Simulation summary

## Ca2Co3O8 (C2/m), (110) surface, no spin
r²SCAN results
surface energy σ: 1.07 J/m²

## CePtSi2 (Cmcm), (111) facet
r²SCAN results
surface energy σ: 1.37 J/m²

## HoHg3 (P63/mmc), (21-30) surface
r²SCAN results
remark: perhaps lowered by a distortion
surface energy σ: 0.74 J/m²

## CrAs (P63/mmc), (11-24) surface
r²SCAN results
surface energy σ: 1.30 J/m²